Computed values

rhombohedral Ti3Ta2Nb2N7 in R3m / PET-OMAD-S (machine-learned potential) / lowest zone-center optical phonon frequency (negative if imaginary) 72.69 1/cm
orthorhombic ordered Si0.5Ge0.5 in Pmm2 / DFT (LDA) / lowest zone-center optical phonon frequency (negative if imaginary) 71.62 1/cm
triclinic Sn2Si7C in P1 / SevenNet-l3i5 (machine-learned potential) (remark: doubtful: it relaxed to a cell whose proportions differ from the given one's by over 8%) / lowest zone-center optical phonon frequency (negative if imaginary) 53.92 1/cm
hexagonal-diamond Ge in P6_3/mmc, under biaxial strain of -1.6% in the (10-10) plane / GFN1-xTB (tight binding) / lowest zone-center optical phonon frequency (negative if imaginary) 45.47 1/cm
trigonal CrPtSe2 in P-3m1 / MACE-MPA-0 (machine-learned potential) / lowest zone-center optical phonon frequency (negative if imaginary) -35.83 1/cm
orthorhombic Cu2CoPtAl4 in Cmmm / MACE-MPA-0 (machine-learned potential) (remark: doubtful: it relaxed to a cell whose proportions differ from the given one's by over 8%) / lowest zone-center optical phonon frequency (negative if imaginary) 84.95 1/cm
wurtzite ZnSe in P63mc, -1.2% biaxial strain in the (10-10) plane / DFT-PBE / lowest zone-center optical phonon frequency (negative if imaginary) 48.91 1/cm
WSeTe, 2D sheet / DFT-PBEsol / lowest zone-center optical phonon frequency (negative if imaginary) 136.0 1/cm
tetragonal TaAs in I4_1md, under biaxial strain of +1.6% in the (001) plane / rev-vdW-DF2 / lowest zone-center optical phonon frequency (negative if imaginary) 117.3 1/cm
hexagonal TaNb2C3 in P-6m2 / PET-OMat-S (machine-learned potential) / lowest zone-center optical phonon frequency (negative if imaginary) 92.12 1/cm
FeAsS in P21/c, -1.5% biaxial strain in the (100) plane / DFT-PBE (remark: doubtful) / lowest zone-center optical phonon frequency (negative if imaginary) 140.8 1/cm / average ε∞ 24.16 / directionally averaged long-wavelength refractive index 4.915
ZnGeN2 in R3m / DFT-PBE / lowest zone-center optical phonon frequency (negative if imaginary) 121.0 1/cm
cubic Pd2AuHg in Fm-3m / SevenNet-l3i5 (machine-learned potential) / lowest zone-center optical phonon frequency (negative if imaginary) 92.27 1/cm
wurtzite BeTe in P63mc / DFT-PBEsol / lowest zone-center optical phonon frequency (negative if imaginary) 65.82 1/cm / average ε∞ 7.490 [experiment: BeTe (zinc blende, F-43m): electronic permittivity 7 (298 K, infrared reflection)]
Cd2ZnCl6, sheet, +1.2% biaxial strain in its plane / DFT (LDA) / lowest zone-center optical phonon frequency (negative if imaginary) 42.68 1/cm
tetragonal ScCu2 in I4/mmm / DFT-PBE / lowest zone-center optical phonon frequency (negative if imaginary) 150.7 1/cm
WMo2 in P-3m1, +1.5% uniaxial strain along [0001] / PET-OMat-S (machine-learned potential) / lowest zone-center optical phonon frequency (negative if imaginary) 177.3 1/cm
rhombohedral Na4HgAs2 in R-3m / WC / lowest zone-center optical phonon frequency (negative if imaginary) 43.07 1/cm
orthorhombic RuCo2IrSi8 in Pmmm / MACE-MPA-0 (machine-learned potential) / lowest zone-center optical phonon frequency (negative if imaginary) 61.26 1/cm
chalcopyrite ZnSnAs2 in I-42d / DFT-r2SCAN / lowest zone-center optical phonon frequency (negative if imaginary) 66.68 1/cm
orthorhombic In2GaAs3 in Imm2, [001], [100] shear strain component = +4.5% / PET-OMat-S (machine-learned potential) / lowest zone-center optical phonon frequency (negative if imaginary) 52.78 1/cm
orthorhombic Cs2HgTe2 in Pbam / PET-MAD-S 1.6+D3(BJ) (machine-learned potential) / lowest zone-center optical phonon frequency (negative if imaginary) 22.37 1/cm
cubic Sr2HfZrO6 in Fm-3m / DFT-PBE / lowest zone-center optical phonon frequency (negative if imaginary) -169.0 1/cm
α-quartz SiO2 in P3_221, P = 3 GPa / DFT-r2SCAN / lowest zone-center optical phonon frequency (negative if imaginary) 142.9 1/cm / average ε∞ 2.460 / directionally averaged long-wavelength refractive index 1.568 / birefringence n∥ − n⊥ relative to the optic axis 0.010 [experiment: SiO2 (quartz, P3121) at ambient pressure: refractive index 1.553 (at 589.3 nm, 293 K), size of the birefringence 0.009 (approximate value); SiO2 (α-quartz, P3121) at ambient pressure: electronic permittivity 2.4]